DFT results

W$_2$Pt (No. 140) by r2SCAN => volume 16.3 Å³ per atom
Y$_4$CS$_2$ (No. 65) by PBEsol => resistivity ρ at 300 K 30.5 μΩ cm
MgLaSc2Pt2 (C2/m, No. 12) by r2SCAN => volume 22.0 Å³ per atom
Zr$_4$Ti$_4$Si$_3$Ge (No. 107) by LDA (remark: doubtful: it includes the strain energy of another functional's geometry) => ΔH$_f$ -0.81 eV atom⁻¹
GaAl2P3 (P3m1), -0.8% uniaxial strain along [0001] by PBEsol on HSE06 bands + spin-orbit coupling (remark: doubtful) => 300 K mobility of holes in the loading direction 336.4 cm² V⁻¹ s⁻¹, average hole mobility perpendicular to the stress at room temperature 93.72 cm² V⁻¹ s⁻¹
Zn$_4$As$_2$IBr (No. 82), (100) biaxial strain, ε$_∥$ = +1.6%, ε$_⊥$ = 0 by PBEsol => calculated VBM–CBM gap 1.05 eV
Mg$_2$CoSn (No. 194), +1% uniaxial strain parallel to [11$\bar{2}$0] by HSE06 => DOS near E$_F$ (about ±0.2 eV) 0.400 states/eV per atom, strain energy per atom 0.549 meV per atom, uniaxial normal stress (compression negative) 1.044 GPa
Zn2AsBr (P-4m2, No. 115) by DD-RSH-CAM => calculated min. direct gap 2.369 eV
GaAl$_3$B$_2$P$_6$ (No. 156) by PET-OMAD-S (machine-learned potential) => C$_{44}$ 46.27 GPa, ν (Hill average) 0.272, empirically predicted hardness H$_V$ 7.950 GPa, isotropic aggregate V$_P$ 7.650 km/s, transverse sound velocity v$_t$ of the polycrystalline aggregate 4.283 km/s, Debye temperature from elastic constants 549.1 K
Cr2ZnB (P6_3/mmc, No. 194) by PET-OMat-S (machine-learned potential) => volume 11.4 Å³ per atom
Na$_2$ZnSnS$_4$ (No. 121) by PBEsol+D3(BJ) => ΔH$_f$ -0.95 eV atom⁻¹
GaB$_2$P$_2$Sb (No. 156) by r2SCAN => ΔH$_f$ -0.02 eV atom⁻¹
Rb$_2$AgZrOF$_5$ (No. 107) by LDA => ΔH$_f$ -2.93 eV atom⁻¹
HfTeHBr (No. 8) by rev-vdW-DF2 => calculated VBM–CBM gap 1.50 eV
Al2PAs (Pmc21) by r2SCAN => volumetric mass density 3.060 g/cm³, average nearest-neighbor distance 2.393 Å, a 3.935 Å, length of lattice vector b 6.815 Å, unit cell dimension c 6.468 Å, mean distance between the arsenic site and the 4 closest atoms 2.449 Å
CsAgF2 (R-3m), on the lattice of RbAgF2 by HSE06 => calculated min. direct gap 5.632 eV